Computed values

1. initially bare amorphous HfO2, after replacing 2.5 O per nm² by 2 F each, 1.20 nm² cell: RPBE//r2SCAN+rVV10 (remark: a rebuilt layer, which a real surface needn't reach; one patch of a glass that a learned potential made) shift of the vacuum level from the unmodified surface (against the potential deep in the slab) 0.17 eV